According to HSE06 on r2SCAN geometries, the metal atom (of those within 4 Å) whose 1s level changes most at interstitial H (charge +1) in amorphous InGaZnO4 quenched at 3 K/ps (remark: such values missed their lab check; a learned potential made the glass; some sites include a lasting rearrangement of the glass) has a site-averaged magnitude of the ⁷¹Ga NMR quadrupolar coupling C_Q (5 such Ga sites) of 16.2 MHz, a minimum absolute ⁷¹Ga quadrupolar coupling constant C_Q among 5 sites where that atom is Ga of 3.4 MHz, a largest magnitude of the ⁷¹Ga quadrupole coupling constant C_Q over 5 sites where the metal is Ga of 34.4 MHz and a standard deviation (1σ) of the magnitude of the ⁷¹Ga quadrupolar coupling constant C_Q over 5 sites where that atom is Ga of 11.7 MHz.